Computed values

At the DFT-r2SCAN level, a Ga atom (bonded to 4 O; 2.53 Å from the defect) at interstitial H (charge +1; as a hydroxyl; nearest metals Ga at 2.5 Å, In at 2.6 Å, In at 2.6 Å, In at 2.8 Å and Zn at 3.2 Å) in In-Ga-Zn oxide (amorphous, 2:3:1 metal atomic ratio) (remark: not checked against measurements; a learned potential made the glass; includes a lasting rearrangement of the glass; without the cell's charged background, about 0.2 eV higher per unit of positive charge; with the core hole its sign may differ) shows an initial-state Ga 1s binding energy relative to the average for gallium in the defect-free film of -0.14 eV and an initial-state Ga 1s core-level binding energy shift relative to the same atom in the defect-free structure of 0.10 eV.

According to HSEsol, an Y–H defect pair (Y_Hf–Hᵢ) in monoclinic HfO₂ (in its lowest form at each charge) (remark: the supercell may bias an open shell's anisotropy; not checked against measurements) has a minimum eigenvalue of the elastic dipole tensor P(q = +1), electron chemical potential at the VBM (positive for a defect that expands the host) of 3.9 eV, an intermediate principal double-force moment of the defect (elastic dipole, positive = expansive), charge +1, Fermi level at the top of the valence band of 10.0 eV and a highest principal component of the elastic dipole tensor, P_max (charge state +1, Fermi level at the valence band maximum, positive for expansion of the host) of 12.8 eV.

At the HSE06 ΔSCF on r²SCAN+rVV10 geometries level, a Ta atom (bonded to 5 N) of intact adsorbed Ta(NMe2)5 on bare α-Al2O3(0001) (coverage 0.73 per nm²) (remark: its lab check passed, but had no case like this; partly dissociated, with a bond stretched by over 18%; its calibration, in a metal, may not carry over; at best metastable, as a reacted form is lower; less sure for a transition metal in a compound) shows a Ta 4f7/2 binding energy (referenced to the vacuum level of the adsorbate-free surface, calibrated to one measured line) of 30.75 eV.

At the DFT-HSE06 level, K in an interstitial position (Kᵢ) in alpha-quartz GeO₂ (remark: a lower state may be missing; a further charge may be stable; this method missed its lab check) shows a highest thermodynamically stable charge state of 1 e and a lowest stable defect charge state of 0.00 e.

At the DFT-HSE06 level, an O vacancy with 2 Al substituting for 2 neighboring Hf near the a-HfO₂/a-InGaZnO₄ interface (5.7 Å into the amorphous HfO2 from interface 1) (remark: one site in one model; a lower structure may be missing; includes a wider rearrangement of the stack; a hybrid's energy for a metal is a doubtful reference; not checked against measurements) shows a passivation reaction energy (negative if exothermic) exchanging atoms with fcc Al and hcp Hf (Fermi level at mid-gap of amorphous InGaZnO4) of 6.24 eV.

According to DFT-r2SCAN, N on O's site next to Nb on Zr's site in monoclinic ZrO2 in P21/c (charge 0, on the O site with 4 Zr at 2.15 to 2.27 Å, atom: Nb with 1 N at 1.95 Å and 6 O at 1.97 to 2.26 Å, part of the defect) has a ground-state q_Bader(Nb) of 2.72 e.

According to DFT-r2SCAN, a Zn atom (neighbours O at 1.87, 1.87 and 1.99 Å; nearest metal Zn at 2.86 Å; 2.24 Å from the defect) at an O vacancy (charge +2; the missing O was bonded to 1 In, 2 Ga and 1 Zn; nearest metals In at 1.9 Å, Ga at 2.2 Å, Zn at 2.2 Å, Ga at 2.3 Å and Zn at 2.9 Å) in In-Ga-Zn oxide (amorphous, 2:1:1 metal atomic ratio) (remark: such values missed their lab check; a learned potential made the glass) has a nuclear quadrupole coupling constant C_Q of ⁶⁷Zn of 47.1 MHz and an electric field gradient asymmetry parameter of 0.71.

At the r²SCAN+rVV10 level, the ligand transfer O* + SOBr2 → O-SOBr* + Br*, which hands Br to a top Zn atom (originally bonded to 3 O) on adsorbate-free wurtzite ZnO(101̄0) (1.34 nm² cell) (remark: not checked against measurements; other bonds change too) shows a reaction energy referenced to the separated reactants of -3.11 eV.

At the RPBE on r²SCAN+rVV10 geometries level, a short-circuited Ni(001)/Hf₀.₅Zr₀.₅O₂(001)/Ni(001) capacitor with the film in the ferroelectric Pca2_1 phase (8 cation planes thick, ordered alloy, fcc Ni strained to fit the film, abrupt single-domain model, polarization counted from cubic fluorite) (remark: not checked against measurements) shows an internal electric field along the film normal (positive along the polarization) of 2.6 MV/cm.

At the transition-state theory on r²SCAN+rVV10 level, one CO2 molecule in amorphous SiO₂ (low density) (at one cell's bottleneck, centred 2.91 Å from the nearest atom of the undisturbed glass, closest contact O to O 2.93 Å) (remark: not checked against measurements; the glass is a bond-switching model; one of the path's saddles is unconfirmed, so the barrier may be too low; the top is approximate, as no saddle converged; uncertain by an order of magnitude or more; a real film may be far more permeable) shows a common logarithm of that cell's permeation coefficient in mol/(m s Pa) for a dilute gas at 200 °C of -11.4, a common logarithm of that cell's permeation coefficient in mol/(m s Pa) for a dilute gas at 400 °C of -12.2 and a common logarithm of that cell's permeation coefficient in mol/(m s Pa) for a dilute gas at 900 °C of -12.8.

According to r²SCAN+rVV10 + SOC, NO on Se's site in free-standing monolayer InSe (remark: such values missed their lab check) has an acceptor ionization energy (1-/0) of 0.92 eV, a charge-state transition level (1-/0) under the CBM of 1.13 eV and an absolute (0/-1) transition level (vacuum level = 0) of -5.32 eV.

At the rev-vdW-DF2 level, one Ni adatom on H/Si(100)-(2×1) with H–Si–Si–H dimers (remark: the same calculation in r2SCAN+rVV10 missed its lab check on barriers; the adatom is metastable, as it's lower once it enters or rearranges the surface; it may sink or react before it hops; it lies within the top layers, so is no ordinary adatom; the saddle lies beneath the surface) shows an E_d (hopping, easiest direction) of 0.589 eV.

At the RPBE level, a single rhodium adatom at an A-type step, with its square microfacet, on Re(0001) (remark: the same calculation in r2SCAN+rVV10 missed its lab check on metal adatoms) shows an energy change on adsorbing a free atom at the step's foot (negative if bound) of -6.043 eV.

At the rev-vdW-DF2 level, the saddle point for S migration into the Si-terminated (011) surface of PtSi (axes b < a < c, 1.3 S atoms/nm², between its most stable site on the surface and that up to 2.37 Å deep) (remark: the saddle leads to a state with a displaced host atom) shows a largest atomic displacement in the host lattice of 1.53 Å and an energy cost of distorting the host lattice of 3.61 eV.

According to DFT-r2SCAN, a freestanding (112) thin film (t = 0.66 nm) of NbP in I4₁md, no. 109 (6 atomic layers, unlike faces with the top one Nb-terminated, with 3.4 F atoms/nm² adsorbed in an ordered layer on the top face, 300 K, current along [1-10]) (remark: not checked against measurements; magnetic here, unlike the bulk, perhaps spuriously; functionals differ widely on its moments; another spin state competes) has a conductance per unit width in the ballistic limit of 2.59 G₀/nm, a conductance per unit cross-section in the ballistic limit of 0.306 ×10¹⁵ S/m², a ballistic G/A as a fraction of the bulk value of 4.63, a ratio of electrical conductivity to that of the bulk for a common constant relaxation time of 1.79, a relative contribution of the majority spin channel to the total ballistic conductance of 72 % and a ballistic conductance normalized to the clean-film value in the same crystallographic direction of 2.14.

According to LAK on r²SCAN geometries, an In atom (bonded to 6 O and 1 H; to 6 O without the defect; 1.89 Å from the defect) at an O vacancy holding one H (charge -1; as H on metal; the missing O was bonded to 2 In and 1 Ga; nearest metals Ga at 1.9 Å, In at 2.1 Å, In at 2.3 Å, In at 3.2 Å and Ga at 3.3 Å) in amorphous indium gallium oxide with an atomic In:Ga ratio of 2:1 (remark: such values missed their lab check, which had only other elements; a learned potential made the glass; metals trap two of the electrons, and in HSE06 such forms are almost never as stable as charge +1) has a quadrupole coupling constant C_Q of ¹¹⁵In of 183 MHz.

According to ωB97M-V/SMD//B3LYP-D4 with no outer waters, the aqueous conversion of [Zr(C7H3NO4)(OH)2(H2O)2] (pentagonal bipyramidal, singlet, ligand bound by 2 carboxyl O and 1 ring N) to [Zr(C7H3NO4)(OH)2(H2O)3] (dodecahedral, singlet, ligand bound by 2 carboxyl O and 1 ring N) (balanced by liquid water; ligand, in any protonation state: dipicolinate) (remark: not checked against measurements) has a standard Gibbs free energy change at 25 °C of 19.3 kJ/mol.

According to RPBE//rev-vdW-DF2, (CH₃)₃CNH₂(ads) → CH₃C(CH₂)(CH₃)NH₂(ads) + H(ads) on Ru(0001) with 2.9 nm⁻² of preadsorbed trimethylenemethane (1.02 nm² cell, tmm: trimethylenemethane) (remark: it binds differently on the clean surface) has a change in transition-state energy from the clean surface, with both energies relative to the gas of 2.39 eV.

At the harmonic transition-state theory on r²SCAN+rVV10//rev-vdW-DF2 level, CH₂NH₂* dissociation to CHNH₂* + H* on the RuAl(110) surface exposing both Al and Ru (remark: the same calculation in rev-vdW-DF2 missed its lab check on barriers; the slab's lower magnetic state isn't used) shows a lg(k_fwd/s⁻¹) at 200 °C of 11.7, a lg(k_fwd/s⁻¹) at 300 °C of 11.9, a lg(k_fwd/s⁻¹) at 400 °C of 12.0 and a log10 of the reverse rate constant in s⁻¹ at 300 °C, per site at unit coverages of 7.1.

At the harmonic transition-state theory on RPBE//rev-vdW-DF2 level, the reaction Rh(MeCp)(chd)* → Rh(MeCp)* + chd* on Rh(111) precovered with 7.6 CO per nm² (1.57 nm² cell, chd: 1,3-cyclohexadiene) (remark: the barrier may be too high, as the path starts above the reactants' lowest state; any barrier to entering the layer is left out; may be too fast, as any rise to the separated fragments isn't counted) shows a log10 of the reactive sticking coefficient at 300 °C, neglecting site blocking by the layer of -26.7.

At the DFT-PBEsol level, a C–vacancy defect pair (Cᵢ–V_Cu) in AlCu₃ in Pmmn, no. 59 (vacancy on the 4e Cu site, with the a axis shorter than b) (remark: not checked against measurements; a lower pair with a displaced host atom isn't counted) shows a formation energy relative to the most stable C site in the extreme Cu-rich limit, where a native defect has zero formation energy of 1.02 eV, a formation energy relative to the most stable C site in the extreme Al-rich limit, where a native defect has zero formation energy of 0.83 eV and a defect formation energy relative to the lowest-energy C site, with chemical potentials halfway between their extremes of 0.93 eV.

At the HSE06 on r²SCAN geometries level, a Ga atom (bonded to 5 O at 1.87 to 2.20 Å) in In-Ga-Zn oxide (amorphous, 1:4:1 metal atomic ratio) (defect-free, quenched sample 8) (remark: such values missed their lab check; a learned potential made the glass) shows a gallium-71 quadrupolar coupling C_Q of 23.0 MHz.

According to PBEsol (partly with r²SCAN force constants) + T-matrix, Sn on Ga's site in ZnInGaO4 in R3m (ordered model, charge +1) (remark: not checked against measurements; the defect's scattering is probably a little low; a charged defect's resonance can depend on the cell's size; the real, disordered material conducts heat much less well) has a lowest frequency of resonant phonon scattering, identified from phase shifts, sharp or broad of 3.9 THz.

According to DFT-r2SCAN, an O atom (bonded to 2 In and 1 Ga; to 2 In and 2 Ga without the defect; 1.83 Å from the defect) at an O vacancy (charge +2; the missing O was bonded to 1 In and 2 Ga; nearest metals Ga at 1.9 Å, In at 2.2 Å, Ga at 2.3 Å, Ga at 3.2 Å and Ga at 3.3 Å) in amorphous indium gallium oxide with an atomic In:Ga ratio of 1:5 (remark: such values missed their lab check; a learned potential made the glass) has a ¹⁷O C_Q of 4.74 MHz and an electric field gradient asymmetry parameter of 0.49.

At the binary-encounter-Bethe (BEB) theory on G0W0 levels//ωB97X-D3(BJ) level, gaseous Mo(PH3) (name: (phosphine)molybdenum) (remark: not checked against measurements; a species has a lower, rearranged form) shows a ⟨σ_ion v⟩ for Maxwellian electrons at kT_e = 2 eV of 3.1e-15 m³/s, a ⟨σ_ion v⟩ for Maxwellian electrons at kT_e = 3 eV of 1.2e-14 m³/s, a ⟨σ_ion v⟩ for Maxwellian electrons at kT_e = 5 eV of 4.4e-14 m³/s and a ⟨σ_ion v⟩ for Maxwellian electrons at kT_e = 10 eV of 1.4e-13 m³/s.

According to DFT-r2SCAN, the V_Ti–Ar complex in Al₃Ti in I4/mmm, no. 139 (Ar next to 12 Al, including the vacancy's formation, Ar taken from Ar gas, removed Ti referred to the pure element) (remark: not checked against measurements) has an E_sol (no ZPE) of 7.75 eV and a dissolution energy including zero-point vibrational energy of 7.78 eV.

At the DFT-PBEsol level, the open step along [11-2] on the (111) surface of NiSi2 (fluorite structure, unreconstructed, terrace ending in a whole Si-Ni-Si layer, one layer high, from the vicinal (597) surface with terraces 13.3 Å wide, third lowest-energy edge termination in PBEsol at midway chemical potentials, whose least coordinated atom is Ni with 4 neighbours, with 1 fewer Si atom per period than the crystal and its terraces would have, mean over the Si atoms with 7 neighbours within 2.80 Å) shows an outward displacement from the bulk position normal to the vicinal surface of -0.03 Å and an average bond length change relative to bulk of -0.7 %.

According to HSE06 + transition-state theory with a kT/h prefactor, near-interface O vacancy in Si₄O₅N₂/Si(001) (4.7 Å into the amorphous Si4O5N2 from interface 1, total charge 0, reaction: among the atoms of Si-Si + HF, a step that breaks F-H and forms Si-H and Si-F) (remark: one path at one site in one model; a more direct path may be much lower; the products have a lower arrangement; not checked against measurements) has a log10 of the ZPE-corrected reverse rate constant in s⁻¹ at 125 °C of -39.3 and a log10 of the ZPE-corrected reverse rate constant in s⁻¹ at 400 °C of -17.8.

According to DFT-r2SCAN, heavily doped SiGe (F-43m) with 3.12% substitution of Ge by O ([O] = 7.3×10²⁰ cm⁻³) (ordered alloy, periodic array of neutral dopants, at the undoped r2SCAN lattice, site symmetry mm2, no spin-orbit coupling) (remark: not checked against measurements; one dopant per cell can't show mixed charge states) has a no. of free carriers per dopant (host conduction or valence band) of 0.00.

At the DFT-r2SCAN level, Ti diffusing by the vacancy mechanism in TaN in P6̄2m, no. 189 (on Ta's site, paired with a vacancy of Ta) shows a Bader charge on Ti at the saddle point of 1.79 e, a local magnetic moment on Ti in the transition state of 0 μ_B, a saddle-point relaxation volume of -2.4 Å3 and a shortest Ti–N separation in the transition-state geometry of 2.11 Å.

According to PBE0-D3(BJ)//ωB97X-D3(BJ), the gas-phase dissociative electron attachment e⁻ + SeMe(NEt2) → Se(NEt2) + CH3⁻ (remark: not checked against measurements) has a reaction threshold energy from thermochemistry at 0 K of 2.22 eV.

According to r²SCAN+rVV10//rev-vdW-DF2, the reaction SiH3Cl* → SiH3* + Cl* on Si-terminated C54-TiSi2(111) precovered with 1.7 C6H6 per nm² (1.82 nm² cell) (remark: the same calculation in rev-vdW-DF2 missed its lab check on clean surfaces' barriers; a pose with a barely broken bond is lower; an adsorbed state may be short-lived; only an estimate, as no saddle converged) has an activation energy from the adsorbed reactant of 0.23 eV.